According to r2SCAN+rVV10, amorphous Zr71Ta29 oxide (remark: a learned potential made the glass; this method failed its lab check; its conductivities tend to be low) has a κ_AF(100 K) of 0.438 W/m·K, a κ_AF(150 K) of 0.618 W/m·K, a κ_AF(200 K) of 0.749 W/m·K, a κ_AF(250 K) of 0.843 W/m·K, a κ_AF(400 K) of 0.994 W/m·K and a κ_AF(500 K) of 1.04 W/m·K.
According to r2SCAN+rVV10, amorphous Zr69Y31 oxide (remark: a learned potential made the glass; this method failed its lab check; its conductivities tend to be low) has a κ_AF(100 K) of 0.505 W/m·K, a κ_AF(150 K) of 0.709 W/m·K, a κ_AF(200 K) of 0.851 W/m·K, a κ_AF(250 K) of 0.947 W/m·K, a κ_AF(400 K) of 1.09 W/m·K and a κ_AF(500 K) of 1.14 W/m·K.
At the r2SCAN+rVV10 level, In0.42Sn0.27Ge0.18Zr0.13O1.79 glass (remark: a learned potential made the glass; this method failed its lab check; its conductivities tend to be low) shows a κ_AF(100 K) of 0.431 W/m·K, a κ_AF(150 K) of 0.570 W/m·K, a κ_AF(200 K) of 0.666 W/m·K, a κ_AF(250 K) of 0.732 W/m·K, a κ_AF(400 K) of 0.836 W/m·K and a κ_AF(500 K) of 0.868 W/m·K.
According to r2SCAN+rVV10, Ga0.06Ge0.37As0.26S0.31 glass (remark: a learned potential made the glass; this method failed its lab check; its conductivities tend to be low) has a κ_AF(100 K) of 0.213 W/m·K, a κ_AF(150 K) of 0.234 W/m·K, a κ_AF(200 K) of 0.244 W/m·K, a κ_AF(250 K) of 0.248 W/m·K, a κ_AF(400 K) of 0.254 W/m·K and a κ_AF(500 K) of 0.256 W/m·K.
At the r2SCAN+rVV10 level, amorphous Si84Al10P6 oxide (remark: a learned potential made the glass; the cells have voids; this method failed its lab check; its conductivities tend to be low) shows a κ_AF(600 K) of 1.08 W/m·K.
According to r2SCAN+rVV10, amorphous In77Sn17Ga6 oxide (remark: a learned potential made the glass; this method failed its lab check; its conductivities tend to be low) has a κ_AF(100 K) of 0.450 W/m·K, a κ_AF(150 K) of 0.589 W/m·K, a κ_AF(200 K) of 0.686 W/m·K, a κ_AF(250 K) of 0.753 W/m·K, a κ_AF(400 K) of 0.855 W/m·K and a κ_AF(500 K) of 0.885 W/m·K.
At the r2SCAN+rVV10 level, amorphous In77Sn18Zr5 oxide (remark: a learned potential made the glass; this method failed its lab check; its conductivities tend to be low) shows a κ_AF(600 K) of 0.916 W/m·K.
At the r2SCAN+rVV10 level, Sb–Se glass (25 at.% Sb and 75 at.% Se) (remark: a learned potential made the glass; this method failed its lab check; its conductivities tend to be low) shows a κ_AF(600 K) of 0.152 W/m·K.
At the r2SCAN+rVV10 level, Si0.62Al0.18P0.13Mg0.07O1.905 glass (remark: a learned potential made the glass; this method failed its lab check; its conductivities tend to be low) shows a κ_AF(600 K) of 1.08 W/m·K.
According to r2SCAN+rVV10, amorphous Si55La36Mg9 oxide (remark: a learned potential made the glass; this method failed its lab check; its conductivities tend to be low) has a κ_AF(600 K) of 0.758 W/m·K.
According to r2SCAN+rVV10, Ti0.62Pb0.38O1.62 glass (remark: a learned potential made the glass; this method failed its lab check; its conductivities tend to be low) has a κ_AF(600 K) of 0.788 W/m·K.
At the r2SCAN+rVV10 level, amorphous In17Sb12Te63Se8 (remark: a learned potential made the glass; this method failed its lab check; its conductivities tend to be low) shows a κ_AF(100 K) of 0.136 W/m·K, a κ_AF(150 K) of 0.141 W/m·K, a κ_AF(200 K) of 0.143 W/m·K, a κ_AF(250 K) of 0.144 W/m·K, a κ_AF(400 K) of 0.146 W/m·K and a κ_AF(500 K) of 0.146 W/m·K.
At the r2SCAN+rVV10 level, Si0.43Se0.57 glass (remark: a learned potential made the glass; this method failed its lab check; its conductivities tend to be low) shows a κ_AF(600 K) of 0.188 W/m·K.
According to r2SCAN+rVV10, C-B-N-H glass (18 at.% B, 17 at.% N and 5 at.% H, balance C, ρ = 2.467 g/cm³) (remark: a learned potential made the glass; this method failed its lab check; its conductivities tend to be low) has a κ_AF(600 K) of 2.65 W/m·K.
At the r2SCAN+rVV10 level, Si0.65B0.35O1.825 glass (remark: a learned potential made the glass; this method failed its lab check; its conductivities tend to be low) shows a κ_AF(600 K) of 1.00 W/m·K.
At the r2SCAN+rVV10 level, Hf0.56Al0.44O1.78 glass (remark: a learned potential made the glass; this method failed its lab check; its conductivities tend to be low) shows a κ_AF(100 K) of 0.379 W/m·K, a κ_AF(150 K) of 0.562 W/m·K, a κ_AF(200 K) of 0.709 W/m·K, a κ_AF(250 K) of 0.821 W/m·K, a κ_AF(400 K) of 1.01 W/m·K and a κ_AF(500 K) of 1.07 W/m·K.